Calculated properties

Calculations on the Nb-Rh-Al compound NbRh₂Al [P4/mmm, #123] with GGA-PBEsol yield a B0 of 229 GPa.

Calculations on the (010) surface of GaAl3P2Sb2 [Cm] (8.2 Å film) with AM05 yield an electron affinity of 3.97 eV.

Calculations on TiCoSi (titanium cobalt silicide) [C2/m, #12] with GGA-PBEsol yield a calculated band gap of 0.00 eV.

With HSE, we obtain for a strontium atom occupying an yttrium lattice site (Sr_{Y}) in Ca-Y-Ir compound CaYIr₄ [F4̄3m, #216] (1 in 4) a substitution energy of 1.95 eV.

Calculations on a zinc atom occupying an aluminum lattice site (Zn_{Al}) in Ni-Cu-Al compound NiCuAl₂ [Fm3̄m, #225] (1 in 16) with HSE (remark: doubtful: it includes the strain energy of another functional's geometry) yield a substitution energy of 0.48 eV.

With GGA-PBEsol, we obtain for Co substituting for Ni (next to 4 Fe, 4 Mn and 4 Ni) in Mn2Fe3Ni3 [P4mm] (1 in 12) (remark: doubtful) a substitution energy of 0.15 eV.

With PBEsol+DMFT, we obtain for the Mn-Co compound MnCo₂ [Cmcm, #63] a maximum long-time d-shell magnetic moment in the paramagnetic phase of 0.517 μB, a largest instantaneous d-shell magnetic moment of 2.144 μB and an effective mass enhancement of 1.590.

Calculations on Mn substituting for Ru (13-fold site) in MoRu3Si2 [P4/mmm] (1 in 12) with GAM yield a N(E) within ~0.4 eV of EF of 0.523 states/eV per atom.

Calculations on a neutral magnesium-site vacancy (V_{Mg}) in Ba-Mg-Au compound BaMg₂Au₂ [I4/mmm, #139] (25-atom cell) with HSE yield a N(E) within ~0.4 eV of EF of 0.423 states/eV per atom.

With N12-SX, we obtain for a neutral sulfur-site vacancy (V_{S}) (3-fold site) in Fe₃S₈ (iron sulfide) [R3̄, #148] (33-atom cell) (remark: doubtful) a total spin magnetic moment of the cell of 4 μB and a largest atomic spin magnetic moment of 0.802 μB.

With MACE-MPA-0 (machine-learned potential), we obtain for As substituting for S (next to 3 Re) in TaRe3S4Te4 [R3m] (1 in 16) a substitution energy of 0.97 eV.

With r²SCAN+SOC, we obtain for the (101̄1) surface of Ca-Zn-Bi compound CaZn₂Bi₂ [P3̄m1, #164] (10.4 Å film) an ionisation energy of 3.59 eV.